formula  symmetry  case  method  surface energy [J/m²]
(331)-oriented CoFeGaNi surface  F-43m, cubic  -  DFT (r2SCAN)  2.17
V3Re4Al  I4/mmm  (112) surface  DFT (r2SCAN)  3.40
NbV2Si  P42/mmc  (112) surface  DFT (r2SCAN)  2.16
(310)-oriented OTiZr3 surface  Pm-3m, cubic  -  r2SCAN+rVV10  2.10
(211)-oriented Ir3Y4 surface  I-43d, cubic  -  DFT (r2SCAN)  1.27
(010)-oriented NbS4Tl3 surface  Pnma, orthorhombic  -  r2SCAN+rVV10  0.23
(101)-oriented BaP4Rh2 surface  Fddd, orthorhombic  -  DFT (r2SCAN)  0.65
(151)-oriented Ga2Ta surface  Cmcm, orthorhombic  -  DFT (r2SCAN)  1.73